Computed values

HSE06 predicts that a neutral aluminum-on-titanium antisite defect (AlTi) in AlCuRhTi (space group F4̄3m) (32 atoms/cell) has an average DOS within approximately ±0.4 eV of the Fermi level of 0.478 states/eV per atom.

r2SCAN predicts that Zn substituting for Ga in Zr3GaN2 (space group P63/mmc) (1 in 6) has a substitutional energy of 0.97 eV.